DFT results

non-crystalline In-Ga oxide of metal composition In:Ga = 1:2, O atom (bonded to 1 In and 2 Ga; 3.94 Å from the defect) at interstitial H (charge -1; as H on metal; nearest metals In at 1.9 Å, In at 2.0 Å, Ga at 3.2 Å, Ga at 3.2 Å and In at 3.5 Å) / LAK on r2SCAN geometries (remark: such values missed their lab check; a learned potential made the glass; usually not the lowest form at this charge; includes a lasting rearrangement of the glass) / quadrupole coupling C_Q of ¹⁷O: 4.68 MHz